Computed values

Within hybrid DFT (HSE06), RbScO2 [P-3m1, #164] is found to have a calculated E_gap of 5.24 eV. KAcF4 [I4_1/amd, #141] was studied in DFT (r2SCAN), where its crystal density equals 5.18 g cm⁻³, its E_hull (compound itself excluded from the hull) equals 18 meV per atom and its E_coh per atom equals 5.35 eV atom⁻¹. Within DFT (r2SCAN), MnGaIr2O5F3 [Pmn2_1, #31] is found to have a crystal density of 8.06 g cm⁻³, an E_hull (compound itself excluded from the hull) of 48 meV per atom, an E_coh per atom of 4.87 eV atom⁻¹ and an electronic DOS g(E_F) of 0.23 per eV per atom. Within DFT (r2SCAN), LaAuSn [F-43m] is found to have a modulus of rigidity of 30 GPa and a Young modulus of 80 GPa. Within DFT (r2SCAN), NaV2HO2 [P-3m1, #164] is found to have an average volume per atom of 8.8 Å3/atom. Within DFT (r2SCAN), CuNb2S4 [R3m, #160] is found to have a crystal density of 4.96 g cm⁻³, an E_hull (compound itself excluded from the hull) of -5 meV per atom, an E_coh per atom of 5.18 eV atom⁻¹ and an electronic DOS g(E_F) of 0.35 per eV per atom. Within r2SCAN+rVV10, TlPrTe2 [R-3m] is found to have a modulus of rigidity of 20 GPa and a Young modulus of 50 GPa. NaCu3Te2 [R-3m, #166] was studied in hybrid DFT (HSE06), where its calculated E_gap equals 1.04 eV. Within r2SCAN+U, Li2Fe4O7 [C2] is found to have a largest atomic magnetic moment of 3.66 μB, a volume magnetization μ_0M of 0.00 T and an energy of the lowest non-ferromagnetic order relative to the ferromagnetic state of -304 meV per magnetic atom. Ti3NbSb4 [P-3m1, #164] was studied in DFT (r2SCAN), where its net magnetization equals 0.00 μB per atom. As measured, CrAlGe (TiSi2 type, orthorhombic, Fddd) has a saturation moment per atom of 0.138 μB (5 K, Arrott plot). Within DFT (r2SCAN), CrAlGe [Fdd2] is found to have a largest atomic magnetic moment of 2.71 μB, a volume magnetization μ_0M of 0.00 T, an abs((N_↑ − N_↓)/(N_↑ + N_↓)) at E_F of 0.0 % and an energy of the lowest non-ferromagnetic order relative to the ferromagnetic state of -65 meV per magnetic atom. Within PBE0, BaBiF5 [R3m] is found to have an E_form of -3.06 eV atom⁻¹.